Relaxed structures from a DFT study of interstitial Ag in HfZrO4 (P21)

They can include metastable forms and reference structures, such as a clean host or a free molecule. Learned potentials proposed many of the starting structures, and made any amorphous part.

A periodic cell (AgHf32O128Zr32, atomic moments summing to 0.8 μB), relaxed in r2SCAN:
193
Lattice="10.1016 -10.1551 -0.0009 -10.1016 -10.1551 0.0009 -10.097 0 -10.5312" pbc="T T T"
Hf -9.201 -15.124 -10.409
Hf -13.971 -10.163 -10.364
Ag -6.633 -15.5 -10.306
Hf -13.998 -15.22 -10.343
Hf -19.064 -10.153 -10.328
Hf -8.915 -10.121 -10.347
Hf -3.863 -10.113 -10.341
Hf -13.924 -5.103 -10.34
Hf -8.932 -5.059 -10.346
O -7.982 -17.305 -9.872
O -12.983 -11.945 -9.81
O -2.837 -11.922 -9.821
O -12.893 -6.862 -9.811
O -2.861 -6.883 -9.829
O -7.901 -6.847 -9.817
O -7.92 -1.812 -9.83
O -7.847 -11.824 -9.741
O -10.379 -13.893 -9.307
O -5.261 -13.88 -9.303
O -15.33 -8.865 -9.339
O -10.293 -8.862 -9.322
O -0.226 -8.872 -9.303
O -5.244 -8.849 -9.32
O -10.298 -3.785 -9.323
O -5.259 -3.785 -9.313
O -10.318 -16.456 -9.15
O -15.348 -11.407 -9.116
O -10.28 -11.397 -9.111
O -5.207 -11.366 -9.127
O -0.183 -11.41 -9.115
O -10.279 -6.32 -9.116
O -5.238 -6.325 -9.108
O -5.062 -16.416 -8.944
O -7.964 -19.658 -8.579
O -7.994 -14.561 -8.623
O -13.019 -14.527 -8.578
O -2.871 -14.472 -8.614
O -12.987 -9.457 -8.61
O -7.941 -9.391 -8.589
O -2.889 -9.433 -8.592
O -7.95 -4.359 -8.587
Zr -8.915 -17.761 -8.072
Zr -8.91 -12.662 -8.054
Zr -3.854 -12.651 -8.066
Zr -8.919 -7.579 -8.053
Zr -3.871 -7.591 -8.053
Zr -8.913 -2.518 -8.05
Zr -13.988 -12.675 -8.04
Zr -13.931 -7.628 -8.018
Zr -11.314 -15.211 -7.698
Zr -16.342 -10.147 -7.716
Zr -11.277 -10.137 -7.727
Zr -6.243 -10.128 -7.738
Zr -1.18 -10.138 -7.71
Zr -6.239 -5.055 -7.715
Zr -11.281 -5.042 -7.724
Zr -6.213 -15.199 -7.581
O -7.204 -17.049 -7.181
O -12.264 -11.977 -7.177
O -7.202 -11.991 -7.17
O -2.15 -11.976 -7.163
O -12.26 -6.878 -7.162
O -7.202 -6.896 -7.18
O -2.154 -6.896 -7.177
O -7.204 -1.831 -7.165
O -9.921 -13.946 -6.66
O -14.979 -8.876 -6.66
O -9.923 -8.87 -6.658
O -4.873 -8.876 -6.675
O 0.192 -8.881 -6.655
O -9.918 -3.795 -6.662
O -4.87 -3.798 -6.651
O -4.836 -13.939 -6.62
O -9.909 -16.484 -6.468
O -14.954 -11.413 -6.453
O -9.902 -11.414 -6.463
O -4.853 -11.406 -6.464
O -9.908 -6.333 -6.466
O -4.849 -6.336 -6.459
O -4.88 -16.491 -6.375
O 0.201 -11.417 -6.436
O -12.315 -9.389 -5.966
O -7.25 -9.419 -5.96
O -2.199 -9.395 -5.962
O -7.262 -14.459 -5.932
O -2.191 -14.489 -5.941
O 2.851 -9.425 -5.945
O -7.25 -4.328 -5.946
O -2.202 -4.322 -5.946
Hf -6.243 -17.777 -5.405
Hf -11.279 -12.675 -5.428
Hf -6.214 -12.659 -5.413
Hf -1.152 -12.689 -5.396
Hf -11.272 -7.599 -5.427
Hf -6.221 -7.619 -5.438
Hf -1.155 -7.612 -5.432
Hf -6.222 -2.528 -5.411
Hf -8.953 -15.221 -5.082
Hf -3.877 -15.214 -5.071
Hf -13.972 -10.152 -5.082
Hf -3.858 -10.152 -5.101
Hf 1.182 -10.178 -5.054
Hf -8.934 -10.147 -5.097
Hf -8.933 -5.072 -5.102
Hf -3.879 -5.07 -5.087
O -7.894 -11.936 -4.552
O -7.914 -6.893 -4.59
O -2.831 -6.863 -4.561
O 2.199 -6.845 -4.564
O -2.833 -17 -4.537
O -2.84 -11.954 -4.548
O 2.21 -11.985 -4.512
O -2.852 -1.793 -4.55
O -0.185 -13.972 -4.057
O -10.306 -8.882 -4.062
O -5.235 -8.895 -4.083
O -0.188 -8.884 -4.059
O 4.882 -8.858 -4.065
O -5.237 -3.793 -4.06
O -0.213 -3.796 -4.06
O -5.268 -13.95 -4.046
O -0.193 -16.505 -3.878
O -10.288 -11.418 -3.863
O -5.22 -11.431 -3.875
O -5.214 -6.356 -3.882
O -0.176 -6.334 -3.867
O -5.233 -16.488 -3.824
O -0.143 -11.442 -3.8
O 4.875 -11.4 -3.849
O 2.187 -9.383 -3.357
O -2.889 -19.594 -3.333
O 2.15 -14.6 -3.339
O -7.972 -14.53 -3.329
O -2.927 -14.506 -3.324
O -7.966 -9.468 -3.347
O -2.869 -9.462 -3.349
O -2.908 -4.375 -3.32
Zr -3.871 -17.743 -2.785
Zr -8.934 -12.69 -2.791
Zr -3.885 -12.678 -2.774
Zr -8.938 -7.622 -2.823
Zr -3.83 -7.628 -2.807
Zr 1.188 -7.59 -2.791
Zr -3.886 -2.532 -2.78
Zr 1.283 -12.764 -2.678
Zr -6.247 -15.209 -2.455
Zr -1.242 -15.241 -2.512
Zr -6.257 -10.207 -2.521
Zr -1.154 -10.153 -2.469
Zr -11.29 -10.148 -2.461
Zr 3.891 -10.061 -2.471
Zr -6.223 -5.153 -2.504
Zr -1.187 -5.072 -2.466
O -7.168 -7.041 -2.017
O -2.161 -17.071 -1.91
O -7.197 -12.046 -1.947
O -2.19 -11.95 -1.904
O 2.905 -11.78 -1.922
O -2.1 -6.931 -1.943
O 2.896 -6.899 -1.917
O -2.158 -1.835 -1.921
O -4.879 -8.971 -1.455
O -4.885 -13.958 -1.388
O -0.011 -13.949 -1.429
O -9.918 -8.876 -1.39
O 0.197 -8.884 -1.402
O 5.255 -8.845 -1.378
O -4.954 -3.801 -1.384
O 0.171 -3.799 -1.396
O -4.861 -16.478 -1.183
O 0.18 -16.478 -1.225
O -9.911 -11.416 -1.188
O -4.865 -11.445 -1.193
O 5.282 -11.379 -1.204
O -4.701 -6.463 -1.227
O 0.211 -6.331 -1.192
O 0.204 -11.433 -1.149
O 2.389 -13.93 -0.868
O -2.252 -14.489 -0.685
O -7.26 -9.553 -0.731
O -2.202 -9.41 -0.694
O 2.859 -9.36 -0.682
O 7.915 -9.412 -0.693
O -2.208 -4.323 -0.703
O 2.845 -4.34 -0.681
Hf -6.242 -7.832 -0.287
Hf -1.186 -17.775 -0.16
Hf -6.239 -12.69 -0.158
Hf -1.237 -12.643 -0.18
Hf 3.87 -12.548 -0.192
Hf -1.157 -7.611 -0.173
Hf -1.179 -2.527 -0.163
Hf 3.872 -7.582 -0.148

A periodic cell (AgHf32O128Zr32, charge +2, atomic moments summing to 0.9 μB), relaxed in r2SCAN with forces of up to 0.11 eV/Å left:
193
Lattice="10.1016 -10.1551 -0.0009 -10.1016 -10.1551 0.0009 -10.097 0 -10.5312" pbc="T T T"
Hf -9.178 -15.182 -10.362
Hf -13.96 -10.188 -10.371
Hf -8.918 -10.158 -10.354
Hf -3.864 -10.133 -10.351
Hf -8.926 -5.078 -10.352
Hf -13.988 -15.23 -10.349
Hf -19.081 -10.175 -10.342
Hf -13.81 -5.138 -10.34
Ag -6.457 -15.538 -10.103
O -7.912 -17.114 -9.909
O -12.966 -11.952 -9.821
O -7.885 -11.942 -9.808
O -2.837 -11.938 -9.826
O -12.891 -6.883 -9.801
O -7.903 -6.88 -9.825
O -2.854 -6.885 -9.825
O -7.908 -1.798 -9.828
O -5.236 -13.918 -9.371
O -15.319 -8.862 -9.369
O -10.377 -13.931 -9.297
O -10.292 -8.889 -9.33
O -5.243 -8.878 -9.325
O -0.202 -8.874 -9.314
O -10.294 -3.796 -9.326
O -5.254 -3.797 -9.318
O -10.297 -16.491 -9.125
O -15.34 -11.411 -9.125
O -10.276 -11.424 -9.128
O -5.223 -11.411 -9.146
O -0.18 -11.413 -9.13
O -10.276 -6.343 -9.118
O -5.237 -6.342 -9.114
O -5.063 -16.409 -8.884
O -7.915 -19.566 -8.651
O -7.999 -14.575 -8.571
O -13.018 -14.538 -8.582
O -2.856 -14.486 -8.615
O -12.988 -9.467 -8.613
O -7.942 -9.446 -8.605
O -2.886 -9.441 -8.609
O -7.947 -4.372 -8.597
Zr -3.838 -12.667 -8.066
Zr -8.914 -7.609 -8.059
Zr -3.875 -7.602 -8.059
Zr -8.911 -2.537 -8.058
Zr -8.925 -17.761 -8.041
Zr -13.982 -12.687 -8.048
Zr -8.906 -12.686 -8.048
Zr -13.919 -7.664 -8.003
Zr -11.319 -15.218 -7.692
Zr -16.341 -10.154 -7.731
Zr -11.27 -10.156 -7.732
Zr -6.234 -10.148 -7.739
Zr -1.183 -10.141 -7.725
Zr -11.261 -5.062 -7.716
Zr -6.236 -5.071 -7.724
Zr -6.244 -15.218 -7.466
O -7.223 -17.051 -7.155
O -12.259 -11.989 -7.18
O -7.191 -12.014 -7.177
O -2.158 -11.979 -7.181
O -12.266 -6.883 -7.16
O -7.208 -6.913 -7.185
O -2.162 -6.905 -7.173
O -7.21 -1.822 -7.183
O -14.988 -8.89 -6.667
O -9.925 -8.884 -6.663
O -4.868 -8.888 -6.684
O 0.197 -8.88 -6.676
O -9.914 -3.804 -6.659
O -4.871 -3.807 -6.661
O -9.922 -13.96 -6.647
O -4.836 -13.948 -6.619
O -9.914 -16.502 -6.458
O -14.957 -11.424 -6.462
O -9.896 -11.422 -6.47
O -4.842 -11.413 -6.479
O 0.193 -11.42 -6.464
O -9.904 -6.344 -6.46
O -4.86 -6.349 -6.451
O -4.897 -16.506 -6.335
O -2.191 -14.494 -5.952
O -12.322 -9.397 -5.979
O -7.254 -9.422 -5.979
O -2.187 -9.409 -5.973
O 2.841 -9.425 -5.975
O -7.258 -4.327 -5.965
O -7.272 -14.449 -5.883
O -2.202 -4.334 -5.946
Hf -6.243 -17.804 -5.378
Hf -11.271 -12.683 -5.435
Hf -6.197 -12.651 -5.402
Hf -1.17 -12.693 -5.423
Hf -11.275 -7.611 -5.426
Hf -6.229 -7.635 -5.444
Hf -1.171 -7.623 -5.429
Hf -6.23 -2.535 -5.434
Hf -8.971 -15.239 -5.065
Hf -3.857 -15.234 -5.052
Hf -13.969 -10.173 -5.084
Hf -3.852 -10.154 -5.114
Hf 1.17 -10.162 -5.093
Hf -8.935 -10.149 -5.102
Hf -8.932 -5.072 -5.103
Hf -3.872 -5.089 -5.099
O -2.839 -11.957 -4.554
O 2.196 -11.955 -4.554
O -7.888 -6.858 -4.563
O -2.842 -6.884 -4.556
O 2.194 -6.865 -4.555
O -2.853 -1.81 -4.557
O -2.835 -17.023 -4.536
O -7.868 -11.911 -4.537
O -0.194 -13.959 -4.054
O -10.303 -8.882 -4.064
O -5.236 -8.907 -4.102
O -0.191 -8.886 -4.066
O 4.867 -8.9 -4.061
O -5.25 -3.827 -4.085
O -0.216 -3.804 -4.053
O -5.258 -13.966 -4.043
O -0.182 -16.499 -3.864
O -10.28 -11.424 -3.873
O -5.202 -11.444 -3.888
O -0.176 -11.425 -3.852
O 4.866 -11.441 -3.858
O -5.214 -6.366 -3.856
O -0.189 -6.346 -3.859
O -5.23 -16.515 -3.801
O 2.164 -14.515 -3.356
O -7.947 -9.426 -3.366
O -2.877 -9.445 -3.358
O 2.174 -9.427 -3.359
O -2.889 -19.614 -3.341
O -7.979 -14.548 -3.319
O -2.904 -14.521 -3.318
O -2.91 -4.389 -3.324
Zr -3.871 -17.769 -2.776
Zr -8.927 -12.703 -2.793
Zr -3.869 -12.698 -2.776
Zr 1.183 -12.681 -2.794
Zr -8.939 -7.611 -2.817
Zr -3.84 -7.634 -2.802
Zr 1.19 -7.608 -2.792
Zr -3.869 -2.551 -2.793
Zr -6.263 -10.241 -2.568
Zr -6.232 -5.097 -2.569
Zr -6.243 -15.227 -2.45
Zr -1.212 -15.235 -2.48
Zr -11.288 -10.158 -2.477
Zr -1.173 -10.143 -2.473
Zr 3.873 -10.126 -2.48
Zr -1.174 -5.07 -2.475
O -7.192 -12.059 -1.952
O -7.212 -6.924 -1.955
O -2.166 -17.069 -1.913
O -2.171 -11.966 -1.911
O 2.888 -11.94 -1.923
O -2.165 -6.892 -1.902
O 2.891 -6.922 -1.911
O -2.157 -1.843 -1.924
O -4.907 -8.973 -1.49
O -4.87 -13.975 -1.386
O 0.112 -13.95 -1.396
O -9.917 -8.885 -1.397
O 0.188 -8.887 -1.401
O 5.237 -8.884 -1.393
O -4.968 -3.83 -1.422
O 0.18 -3.806 -1.395
O -4.862 -16.503 -1.173
O 0.157 -16.495 -1.199
O -4.862 -11.45 -1.206
O -9.907 -11.425 -1.203
O 0.197 -11.422 -1.197
O 5.274 -11.407 -1.212
O 0.198 -6.342 -1.201
O -4.843 -6.427 -1.14
O 2.608 -14.335 -0.806
O -7.289 -9.558 -0.777
O -2.211 -14.493 -0.685
O -2.218 -9.401 -0.714
O 2.86 -9.429 -0.696
O 7.909 -9.423 -0.703
O 2.85 -4.351 -0.678
O -2.183 -4.311 -0.714
Hf -6.275 -7.915 -0.323
Hf -1.207 -17.794 -0.17
Hf -6.232 -12.702 -0.164
Hf -1.208 -12.658 -0.177
Hf 3.894 -12.571 -0.199
Hf -1.136 -7.627 -0.172
Hf 3.873 -7.616 -0.159
Hf -1.163 -2.524 -0.168

A periodic cell (AgHf32O128Zr32, charge +1), relaxed in r2SCAN:
193
Lattice="10.1016 -10.1551 -0.0009 -10.1016 -10.1551 0.0009 -10.097 0 -10.5312" pbc="T T T"
Hf -13.947 -15.235 -10.384
Hf -8.925 -15.233 -10.354
Hf -13.976 -10.162 -10.352
Hf -19.028 -10.148 -10.372
Hf -8.933 -5.065 -10.362
Hf -8.953 -10.158 -10.342
Hf -3.86 -10.154 -10.324
Hf -13.969 -5.087 -10.344
O -7.894 -17.035 -9.82
O -12.947 -11.955 -9.827
O -7.901 -11.946 -9.831
O -2.831 -11.943 -9.799
O -12.955 -6.891 -9.816
O -2.828 -6.883 -9.821
O -7.862 -6.827 -9.803
O -7.898 -1.798 -9.831
O -5.231 -3.835 -9.374
O -10.287 -13.957 -9.327
O -5.228 -13.965 -9.323
O -15.354 -8.901 -9.313
O -10.308 -8.879 -9.32
O -5.258 -8.892 -9.309
O -0.187 -8.88 -9.327
O -10.302 -3.798 -9.321
O -5.187 -6.381 -9.168
O -10.264 -16.5 -9.113
O -5.226 -16.511 -9.114
O -15.328 -11.439 -9.115
O -10.284 -11.419 -9.124
O -5.221 -11.433 -9.072
O -0.185 -11.415 -9.134
O -10.279 -6.342 -9.135
O -7.939 -19.607 -8.622
O -12.966 -14.52 -8.635
O -7.931 -14.507 -8.613
O -2.882 -14.536 -8.601
O -13.006 -9.463 -8.588
O -7.974 -9.478 -8.59
O -2.905 -9.444 -8.586
O -7.949 -4.352 -8.616
Zr -8.886 -17.754 -8.058
Zr -13.943 -12.708 -8.074
Zr -8.908 -12.678 -8.055
Zr -8.935 -7.631 -8.059
Zr -8.94 -2.522 -8.083
Zr -3.861 -12.691 -8.039
Zr -13.968 -7.625 -8.043
Zr -3.87 -7.624 -8.044
Zr -6.267 -5.206 -7.855
Zr -16.336 -10.173 -7.774
Zr -1.217 -10.15 -7.76
Zr -11.265 -15.207 -7.744
Zr -6.225 -15.203 -7.733
Zr -11.285 -10.151 -7.722
Zr -6.239 -10.148 -7.716
Zr -11.276 -5.07 -7.723
O -7.205 -16.995 -7.186
O -12.247 -11.995 -7.189
O -7.201 -12 -7.183
O -2.142 -11.989 -7.178
O -7.166 -7.046 -7.247
O -12.251 -6.913 -7.186
O -2.177 -6.874 -7.184
O -7.218 -1.861 -7.206
O -4.874 -3.943 -6.788
O -9.911 -13.952 -6.667
O -4.857 -13.966 -6.656
O -9.925 -8.882 -6.656
O -4.856 -8.911 -6.65
O 0.077 -8.822 -6.687
O -15.039 -8.925 -6.649
O -9.899 -3.79 -6.646
O -9.902 -16.479 -6.462
O -4.833 -16.504 -6.466
O -9.9 -11.413 -6.458
O 0.192 -11.373 -6.468
O -4.852 -6.398 -6.474
O -9.896 -6.339 -6.465
O -4.846 -11.434 -6.44
O -4.835 -1.367 -6.429
O 2.624 -9.202 -6.087
O -7.241 -14.488 -5.956
O -2.186 -14.483 -5.961
O -12.308 -9.408 -5.963
O -7.229 -4.618 -6.037
O -2.203 -4.34 -5.972
O -7.238 -9.453 -5.94
O -2.203 -9.409 -5.949
Hf -6.242 -2.916 -5.63
Hf -1.225 -7.537 -5.453
Hf -6.221 -17.704 -5.44
Hf -11.252 -12.691 -5.43
Hf -6.223 -12.688 -5.423
Hf -1.162 -12.692 -5.424
Hf -11.269 -7.613 -5.428
Hf -6.23 -7.636 -5.43
Hf 0.883 -9.968 -5.151
Hf -8.922 -15.216 -5.089
Hf -3.869 -15.215 -5.09
Hf -13.928 -10.195 -5.061
Hf -8.925 -10.153 -5.077
Hf -3.879 -10.155 -5.081
Hf -8.966 -5.081 -5.052
Hf -3.857 -5.122 -5.106
Ag 3.356 -10.723 -4.801
O -2.845 -17.014 -4.565
O 2.17 -12.55 -4.607
O -7.902 -11.957 -4.555
O -2.825 -11.952 -4.552
O -7.929 -6.933 -4.588
O -2.802 -1.803 -4.55
O -2.88 -6.882 -4.55
O 2.2 -6.853 -4.544
O -5.243 -13.949 -4.063
O -10.293 -8.874 -4.057
O -5.225 -3.806 -4.099
O -0.194 -3.793 -4.059
O -0.246 -13.955 -4.019
O -5.251 -8.881 -4.049
O -0.309 -8.8 -4.032
O 4.836 -8.849 -4.048
O -5.236 -16.478 -3.875
O -0.195 -16.498 -3.874
O -0.117 -11.375 -3.882
O -5.242 -6.349 -3.857
O -0.185 -6.317 -3.863
O -10.276 -11.412 -3.849
O -5.225 -11.421 -3.846
O 5.077 -11.319 -3.633
O -2.887 -4.397 -3.353
O -2.864 -19.553 -3.348
O 2.091 -14.714 -3.258
O -7.946 -14.519 -3.333
O -2.904 -14.534 -3.333
O -7.948 -9.458 -3.321
O -2.916 -9.466 -3.31
O 2.091 -9.461 -3.337
Zr -3.857 -17.741 -2.816
Zr -8.916 -12.678 -2.79
Zr -3.867 -12.684 -2.792
Zr 1.196 -12.732 -2.774
Zr -8.907 -7.598 -2.801
Zr -3.883 -7.62 -2.772
Zr 1.188 -7.587 -2.78
Zr -3.821 -2.57 -2.749
Zr -6.232 -15.214 -2.471
Zr -1.187 -15.225 -2.459
Zr -11.274 -10.128 -2.46
Zr -6.236 -10.15 -2.457
Zr -1.177 -5.068 -2.46
Zr -1.203 -10.152 -2.434
Zr -6.237 -5.103 -2.447
Zr 3.901 -10.105 -2.274
O -2.157 -17.062 -1.912
O -7.203 -11.991 -1.918
O -2.147 -11.987 -1.918
O 2.895 -11.968 -1.925
O -7.184 -6.952 -1.91
O -2.161 -6.909 -1.914
O 2.905 -6.924 -1.913
O -2.161 -1.807 -1.897
O -4.87 -13.959 -1.417
O 0.188 -13.964 -1.383
O -9.91 -8.878 -1.4
O -4.865 -8.889 -1.378
O 0.178 -8.879 -1.389
O -4.88 -3.807 -1.397
O 0.177 -3.802 -1.392
O 5.282 -8.861 -1.345
O -4.851 -16.487 -1.213
O 0.201 -16.498 -1.197
O -9.904 -11.42 -1.196
O -4.852 -11.426 -1.186
O 0.189 -11.422 -1.19
O -4.854 -6.347 -1.187
O 0.201 -6.342 -1.197
O 5.213 -11.413 -1.085
O -2.193 -14.479 -0.709
O 2.851 -14.496 -0.688
O -7.243 -9.426 -0.684
O -2.2 -9.419 -0.68
O 7.916 -9.424 -0.677
O -2.218 -4.318 -0.704
O 2.846 -4.341 -0.704
O 2.838 -9.377 -0.647
Hf -1.165 -17.772 -0.163
Hf -6.225 -12.705 -0.172
Hf -1.167 -12.691 -0.162
Hf -6.221 -7.625 -0.154
Hf -1.178 -7.609 -0.165
Hf -1.173 -2.527 -0.163
Hf 3.868 -12.713 -0.131
Hf 3.897 -7.587 -0.149

A periodic cell (AgHf16O64Zr16, charge +1), relaxed in r2SCAN with forces of up to 0.17 eV/Å left:
97
Lattice="-0.0046 0 10.5321 10.0993 0 5.2652 -0.0023 10.1551 5.266" pbc="T T T"
O 2.158 0.711 1.893
Zr 1.196 2.564 2.417
Zr 3.85 0.011 2.784
O 2.896 3.243 3.309
O 0.144 1.288 3.728
O 5.195 1.296 3.876
O 0.178 6.347 3.876
O 0.243 3.836 3.994
O 2.836 0.774 4.535
O 2.836 5.855 4.543
O 7.878 0.754 4.584
Hf 3.843 2.562 5.112
Hf 6.199 0.017 5.447
Hf 1.166 5.106 5.432
O 2.215 3.343 5.963
O 7.236 3.285 5.993
O 2.205 8.372 5.967
O 0.007 1.383 6.24
O 9.903 1.279 6.406
O 4.864 6.363 6.446
O 4.843 1.295 6.466
O 4.863 3.833 6.66
O 2.212 0.717 7.161
O 7.187 0.731 7.19
O 2.179 5.83 7.169
O 7.193 5.799 7.174
Zr 1.258 2.524 7.703
Zr 6.199 2.567 7.727
Zr 6.175 7.627 7.693
Zr 1.203 7.653 7.733
Zr 3.871 5.11 8.05
Zr 8.919 5.132 8.028
Zr 3.885 0.017 8.068
O 7.934 3.286 8.54
O 2.905 3.272 8.589
O 2.894 8.353 8.627
O 7.912 8.17 8.673
O 0.191 1.189 9.074
O 5.227 1.288 9.139
O 0.203 6.373 9.147
O 5.237 6.364 9.126
O 0.131 3.796 9.305
O 5.242 3.828 9.32
O 0.193 8.909 9.333
O 5.249 8.906 9.317
O 2.843 0.766 9.811
O 7.901 0.763 9.827
O 2.849 5.825 9.825
O 7.928 5.745 9.854
Hf 8.949 2.571 10.154
Hf 3.859 2.558 10.335
Hf 8.902 7.547 10.445
Hf 3.89 7.619 10.364
Hf 1.174 0.008 10.682
Hf 6.222 0.026 10.698
Hf 1.156 5.09 10.671
Hf 6.224 5.077 10.696
Hf 1.221 10.131 10.66
O 7.191 3.245 11.199
O 2.169 3.285 11.178
O 2.208 8.341 11.239
O 7.255 8.399 11.249
O 4.825 1.306 11.737
O 4.852 6.364 11.739
O 9.922 6.37 11.774
O 4.796 3.855 11.911
O 9.941 3.89 11.908
O 4.862 8.9 11.928
O 9.927 8.895 11.949
O 2.121 5.779 12.435
O 7.232 5.841 12.418
O 7.107 0.534 12.532
Ag 8.576 2.192 12.748
Zr 5.989 2.607 13.035
Zr 1.199 7.607 13.007
Zr 6.224 7.639 13.004
Zr 3.824 5.134 13.341
Zr 8.892 10.152 13.283
Zr 8.919 5.177 13.366
O 2.883 8.343 13.879
O 7.941 8.332 13.879
O 7.668 3.521 14.054
O 5.234 6.359 14.389
O 5.146 3.849 14.609
O 5.253 8.899 14.598
O 0.154 8.818 14.666
O 7.903 5.909 15.112
Hf 3.872 7.637 15.623
Hf 8.924 7.665 15.639
Hf 8.904 2.55 15.67
Hf 6.247 5.079 15.941
O 7.257 8.38 16.522
O 9.894 6.38 16.996
O 9.89 3.829 17.166
O 4.829 8.904 17.169
O 9.939 8.923 17.232
Zr 8.852 9.891 18.726

A periodic cell (AgHf16O64Zr16, charge +3), relaxed in r2SCAN with forces of up to 0.23 eV/Å left:
97
Lattice="-0.0046 0 10.5321 10.0993 0 5.2652 -0.0023 10.1551 5.266" pbc="T T T"
O 2.255 0.814 2.022
Zr 0.914 2.595 2.493
O 2.701 3.334 3.429
O 5.209 1.197 3.792
O 0.144 1.277 3.876
O 0.185 6.364 3.914
O 0.161 3.841 4.064
O 2.844 0.713 4.601
O 2.848 5.869 4.624
Hf 3.878 2.509 5.219
Hf 1.169 5.097 5.466
O 2.172 3.298 5.93
O 7.239 3.268 5.955
O 2.277 8.492 6.101
O 4.888 1.22 6.407
O 9.925 1.276 6.485
O 4.859 6.367 6.511
O 4.867 3.792 6.727
O 7.245 0.713 7.168
O 2.157 0.757 7.183
O 2.155 5.823 7.198
O 7.199 5.789 7.21
Zr 6.273 2.535 7.727
Zr 1.102 2.554 7.703
Zr 1.141 7.61 7.754
Zr 6.274 7.597 7.787
Zr 3.888 5.142 8.056
Zr 8.902 5.139 8.096
Zr 3.825 9.855 8.258
O 2.838 3.305 8.47
O 7.944 3.277 8.629
O 2.875 8.169 8.737
O 7.954 8.345 8.661
O 5.145 1.253 8.956
O 0.164 1.279 9.14
O 5.258 6.33 9.182
O 0.209 6.359 9.184
O 0.204 3.823 9.323
O 5.244 3.804 9.354
O 5.231 8.81 9.436
O 0.215 8.892 9.356
O 2.806 0.717 9.771
O 7.855 0.784 9.81
O 2.891 5.734 9.881
O 7.893 5.843 9.859
Hf 3.782 2.507 10.007
Hf 8.898 2.556 10.377
Hf 8.944 7.634 10.4
Hf 3.885 7.51 10.488
Hf 1.165 0.011 10.692
Hf 1.187 5.07 10.711
Hf 6.269 5.058 10.718
Hf 1.167 10.15 10.742
Hf 6.268 10.131 10.713
O 2.136 3.227 11.164
O 7.241 3.282 11.279
O 2.252 8.395 11.318
O 7.297 8.377 11.287
O 4.943 1.385 11.462
O 9.877 1.275 11.737
O 4.884 6.278 11.812
O 9.908 6.378 11.779
O 9.884 3.834 11.922
O 9.939 8.91 11.948
O 4.911 8.816 11.986
O 4.889 3.811 12.167
O 7.236 0.695 12.445
O 2.185 5.792 12.468
O 7.233 5.795 12.472
Ag 3.682 2.285 12.648
Zr 1.191 7.606 13.033
Zr 6.287 7.61 13.045
Zr 6.431 2.473 13.089
Zr 3.835 10.072 13.258
Zr 8.944 5.135 13.369
Zr 8.894 10.134 13.353
Zr 3.889 5.231 13.455
O 7.986 3.311 13.916
O 2.902 8.271 13.938
O 7.961 8.336 13.933
O 5.274 6.379 14.478
O 0.219 8.904 14.634
O 5.241 8.894 14.645
O 5.148 3.793 14.692
O 7.858 0.814 15.051
O 7.906 5.826 15.128
Hf 8.934 2.559 15.638
Hf 8.955 7.607 15.678
Hf 3.892 7.664 15.702
Hf 6.222 5.064 15.994
Hf 6.27 10.103 15.958
O 7.278 8.362 16.541
O 9.919 6.353 17.048
O 9.833 3.844 17.18
O 9.939 8.882 17.232
O 4.918 8.918 17.279
Zr 8.941 10.144 18.611
